Calculated properties

Calculations on a 2-atom Mg cluster on bare GaN(10-10) (lowest form found, unreacted with the surface) with DFT-PBEsol (remark: the same calculation in r2SCAN+rVV10 missed its lab check; the intact adatom is only metastable) yield a −E<sub>form</sub> per atom of the adsorbed cluster, relative to isolated adatoms (positive = stable) of 0.00 eV and a ΔE for detaching one adatom to infinite separation on the surface of 0.00 eV.
Calculations on the recoil ejection of HfCl from the surface of rearranged form of bare monoclinic HfO2(001), then modified (added HCl: 5.7 per nm²) (Hf at z<sub>top</sub> − 2.21 Å (z<sub>top</sub> = highest atom), HfCl kicked as one unit along the outward normal, bonded to the surface via 5 Hf-O and 1 Hf-Cl, A = 1.06 nm², T = 0 K) with r2SCAN molecular dynamics (remark: not checked against measurements; may be off, as the trajectory didn't conserve energy well) yield an estimated outward kinetic energy of the ejected HfCl<sub>2</sub>(OH)<sub>2</sub> after a recoil of 15.44 eV of 0.68 eV.
Calculations on the aqueous-phase reaction between CH<sub>3</sub>C(O)OOH and SiH<sub>2</sub>(NH<sub>2</sub>)<sub>2</sub> forming CH<sub>3</sub>COOH and SiH(OH)(NH<sub>2</sub>)<sub>2</sub> (1 mol dm⁻³ in pure water, undissociated forms, no explicit solvent) with PBE0-D3(BJ)/SMD//B3LYP-D4 (remark: checked against only a few measurements) yield a Gibbs free energy change for the reaction at 25 °C of -440.6 kJ/mol.
Calculations on a C atom (in C6H14N; bonded to H, N and 2 C; one of 2 alike) of the adsorbed product of the step SiH3(NiPr2) → SiH3* + NiPr2* on bare (100) face of TiN (adsorbate coverage of 0.86 per nm²) with r2SCAN+rVV10 (remark: the product may have lower forms) yield a C-H bond distance of 1.10 Å, a C-N bond distance of 1.47 Å, an interatomic distance between bonded C atoms of 1.53 Å and a z coordinate relative to the highest non-hydrogen atom of the slab without adsorbate of 3.1 Å.
Calculations on the band of the wag of H bonded to Mo and Si (one mode per cell) at the reacting site after the step SiH3(NiPr2) → SiH3* + NiPr2* on clean Mo(110) surface (cell area 1.1 nm²) with r2SCAN+rVV10 (remark: not checked against measurements; the product may have lower forms) yield an IR intensity per cell from the dynamic dipole normal to the surface of 0.0 km/mol.
With DFT-r2SCAN, we obtain for the copper-vacancy pair (CuZn–VZn) in sphalerite (zinc monosulfide) (at the global minimum of its migration energy profile) (remark: not checked against measurements) a relaxation volume ΔV<sub>rel</sub> of the -2 charge state, Fermi energy at the valence band edge of -10.9 Å3 and a defect relaxation volume in charge state -2 at E<sub>F</sub> = E<sub>CBM</sub> of -29.6 Å3.
Calculations on the reaction Zn* + 2 F* + Htfac(g) → Zn vacancy + ZnF(tfac)(g) + HF(g) (tfac = trifluoroacetylacetonate) at a top Zn atom (originally bonded to 5 F) on ZnF<sub>2</sub> surface with (110) orientation (1.65 nm² surface cell) with rev-vdW-DF2//r2SCAN+rVV10 (remark: r2SCAN+rVV10 missed its lab check on which materials etch) yield an overall ΔE per removed atom of 2.76 eV.
Calculations on a short-circuited Rh(111)/Hf<sub>0.5</sub>Zr<sub>0.5</sub>O<sub>2</sub>(111)/Rh(111) capacitor with the film in the ferroelectric Pca2_1 phase (6 cation planes thick, ordered alloy, fcc Rh strained to fit the film, abrupt single-domain model, polarization counted from cubic fluorite, with 1 O added for each outermost cation at its top interface, polarized toward the top interface) with LDA on r2SCAN+rVV10 geometries (remark: the same calculation in HSE06 missed its lab check) yield an E<sub>C</sub> − E<sub>F</sub> at the interface that the polarisation points away from of 1.85 eV, a φ<sub>Bn</sub> at the interface where P points from the film into the electrode of 2.52 eV, a hole injection barrier at the electrode from which the polarization points away of 2.14 eV and an E<sub>F</sub> − E<sub>V</sub> at the interface that the polarisation points towards of 1.47 eV.
With transition-state theory on HSE06//r2SCAN+rVV10 with r2SCAN+rVV10's prefactor, we obtain for an isolated Ni adatom on F-covered Si(111) (F bound 1:1 to the top-layer Si atoms) (remark: the same calculation in r2SCAN+rVV10 missed its lab check on barriers; it lies within the top layers, so is no ordinary adatom; the saddle lies beneath the surface; an idealized termination) a hopping rate per path in the easiest direction at 25 °C of 4.6e+08 s⁻¹, a hopping rate per path in the easiest direction at 100 °C of 2.9e+09 s⁻¹, a hopping rate per path in the easiest direction at 250 °C of 2.5e+10 s⁻¹ and a hopping rate per path in the easiest direction at 400 °C of 8.1e+10 s⁻¹.
With DFT-PBEsol, we obtain for the band of the O-H stretch of weakly hydrogen-bonded OH bonded to Si (3 modes per cell) at the reacting site after the step O-SiMe3* + SiCl4 → O-SiCl3* + SiMe3Cl (earlier: SiMe3(NMe2) binds at O-H and loses NMe2 as HNMe2) on α-cristobalite SiO<sub>2</sub>(101) surface with 4.9 single silanol groups per nm² (cell area 1.6 nm²) (remark: not checked against measurements; the product may have lower forms; rough, from few k-points) an infrared intensity per cell, sum of the two in-plane polarizations of 1500 km/mol.
Calculations on the reactant complex of the gas-phase reaction MoO2(acac)2 + cyclo[NHSiH2NHSiH2] → MoO2(cyclo[NSiH2NHSiH2])(acac) + Hacac (singlet; second reactant: a molecular model of a silazane ring of two Si; surface modeled: silicon nitride; Hacac: acetylacetone (enol), acac: acetylacetonate) with ωB97X-D3(BJ) yield a d(H–O) for the bond formed by the reaction of 2.76 Å and a MBO of the H–O bond that forms in the reaction of 0.00.
Calculations on the elementary step Si<sub>3</sub>H<sub>8</sub>* → SiH<sub>3</sub>SiH<sub>2</sub>SiH<sub>2</sub>* + H* on tetragonal MoSi<sub>2</sub>(112) (Si termination) with (CH<sub>3</sub>)<sub>3</sub>CN pre-adsorbed at 2.4 per nm² (surface cell area 1.65 nm²) with rev-vdW-DF2 (remark: this method missed its lab check on clean surfaces' barriers; the clean surface's cell may differ in width) yield an E<sub>TS</sub>(covered) − E<sub>TS</sub>(clean), both relative to the gas phase of 0.75 eV.
Calculations on a free-standing [100] nanowire (d = 1.34 nm) of Ru<sub>2</sub>Al<sub>3</sub> (I4/mmm, tetragonal) (32-atom Al<sub>19</sub>Ru<sub>13</sub> repeat unit, axial transport at 300 K) with DFT-r2SCAN (remark: not checked against measurements; magnetic here, unlike the bulk, perhaps spuriously; its moments gain little, and may vanish with more k-points; another spin state competes) yield a ballistic conductance G<sub>b</sub> with E<sub>F</sub> shifted by -0.2 eV of 12.0 G₀, a ballistic conductance G<sub>b</sub> with E<sub>F</sub> shifted by -0.1 eV of 12.9 G₀, a ballistic conductance G<sub>b</sub> with E<sub>F</sub> shifted by +0.1 eV of 11.1 G₀ and a ballistic conductance G<sub>b</sub> with E<sub>F</sub> shifted by +0.2 eV of 11.9 G₀.
With PBEsol on rescaled r2SCAN geometries, we obtain for (100) cleavage through a layer of substitutional Li on Cu sites in copper (Cu) (Fm-3m, cubic) (3.92 Li atoms/nm² (1 per 4 primitive surface cells), charge-neutral supercell, cleaved between atomic layers 1.79 Å apart) (remark: not checked against measurements) a change in rigid work of separation per Li atom relative to the pure crystal of -0.48 eV, a maximum traction under rigid separation (estimated at the r2SCAN peak-traction opening) of 22.0 GPa and a relative change in peak traction compared with the pure crystal, estimated at the r2SCAN peak opening of -11.7 %.
With rev-vdW-DF2 with HSE06 band edges, we obtain for interstitial Ag in alpha-AlF3 (R-3c) (with the pure elements as reservoirs) (remark: a lower state may be missing; not checked against measurements) a defect formation energy E^f for a mid-gap Fermi level of 2.76 eV and a preferred defect charge q with the electron chemical potential at mid-gap of 1 e.
Calculations on H<sub>3</sub>PO<sub>4</sub>-assisted hydrolysis of the Si–O bond in the SiO<sub>2</sub> cluster model Si(OH)<sub>3</sub>-OSi(OH)<sub>2</sub>F in aqueous solution (3 extra explicit H2O, [etchant] = 1 M, associative pathway) with ωB97M-V/SMD//B3LYP-D4 (remark: this method missed its lab check; the change with temperature is unreliable) yield an activation free energy at 80 °C (largest rise from the reactants or any earlier minimum) of 79.7 kJ/mol, a decadic logarithm of the Eyring–Polanyi rate per bond in s⁻¹ at 80 °C with etchant at 1 mol dm⁻³ of 1.1, an activation free energy at 160 °C (largest rise from the reactants or any earlier minimum) of 98.5 kJ/mol and a decadic logarithm of the Eyring–Polanyi rate per bond in s⁻¹ at 160 °C with etchant at 1 mol dm⁻³ of 1.1.